Simulation summary

Compound & Case & Functional & Remark & Result \\
\hline
reaction Ru(cymene)(chd)* → Ru(cyclo[C(C(CH3)2)CHCHC(CH3)CHCH])(chd)* + H* on Ru(0001) precovered with 3.8 NH per nm² & 1.59 nm² cell, chd: 1,3-cyclohexadiene, cymene: p-cymene & harmonic transition-state theory on r²SCAN+rVV10//rev-vdW-DF2 & the same calculation in rev-vdW-DF2 missed its lab check on clean surfaces' barriers; the barrier may be too high, as the path starts above the reactants' lowest state; any barrier to entering the layer is left out; may be too fast, as any rise to the separated fragments isn't counted & log10 of the reactive sticking coefficient at 300 °C, neglecting site blocking by the layer 0.0 \\
MoCl$_{5}$(ads) → MoCl$_{4}$(ads) + Cl(ads) on Mo(110) at an O precoverage of 10.7 nm⁻² & 1.12 nm² of surface per periodic cell & harmonic transition-state theory on r²SCAN+rVV10//rev-vdW-DF2 & the same calculation in rev-vdW-DF2 missed its lab check on clean surfaces' barriers; the layer has a lower arrangement that the search missed; the layer rearranges into a higher form than its reference, and a lower one may exist; further bonds break past the saddle & log10 of the reactive sticking coefficient at 300 °C, neglecting site blocking by the layer 0.0 \\
O$_{2}$* → 2 O* on CH$_{2}$CHCH$_{2}$-precovered Ir(111) (1.9 CH$_{2}$CHCH$_{2}$/nm²) & 1.03 nm² of surface per periodic cell & harmonic transition-state theory on optB88-vdW//rev-vdW-DF2 & the same calculation in rev-vdW-DF2 missed its lab check on clean surfaces' barriers; any barrier to entering the layer is left out & log10 of the reactive sticking coefficient at 300 °C, neglecting site blocking by the layer 0.0 \\
the reaction AlH(CH3)2* → AlH(CH3)* + CH3* on Al/Ir-terminated IrAl(110) & - & harmonic transition-state theory on RPBE//rev-vdW-DF2 & it probably has a faster way to split & log10 of the reactive uptake coefficient per gas-surface collision at T = 300 °C 0.0 \\
the reaction AlH(CH3)2* → AlH(CH3)* + CH3* on Al-terminated θ-CuAl2(001) precovered with 6.8 CH3 per nm² & 1.46 nm² cell & harmonic transition-state theory on rev-vdW-DF2 & this method missed its lab check on clean surfaces' barriers; the saddle has no imaginary mode on a rigid slab; the surface itself rearranges; the layer rearranges into a higher form than its reference, and a lower one may exist & log10 of the reactive sticking coefficient at 300 °C, neglecting site blocking by the layer -4.2 \\
the reaction Rh(cod)(Cp)* → Rh(cod)* + (Cp)* on Rh(111) precovered with 5.1 H per nm² & 1.57 nm² cell, cod: 1,5-cyclooctadiene & harmonic transition-state theory on optB88-vdW//rev-vdW-DF2 & the same calculation in rev-vdW-DF2 missed its lab check on clean surfaces' barriers; the path may rise further; any barrier to entering the layer is left out; only an estimate, as no saddle converged; may be too fast, as any rise to the separated fragments isn't counted & log10 of the reactive sticking coefficient at 300 °C, neglecting site blocking by the layer 0.0 \\
the reaction H2* → 2 H* on Si-terminated tetragonal MoSi2(112) precovered with 16.9 Si per nm² & 1.24 nm² cell & harmonic transition-state theory on RPBE//rev-vdW-DF2 & the layer has a lower arrangement that the search missed; the surface itself rearranges; counts from the reactant's rearranged layer & log10 of the reactive uptake coefficient per gas-surface collision at T = 300 °C -8.6 \\
NiSi(010) surface step Si$_{3}$H$_{8}$(ad) → SiH$_{3}$SiHSiH$_{3}$(ad) + H(ad) (Ni/Si-terminated, cell edges b < a < c) & - & harmonic transition-state theory on rev-vdW-DF2 & this method missed its lab check on barriers; further bonds break past the saddle & log10 of the reactive uptake coefficient per gas-surface collision at T = 300 °C 0.0 \\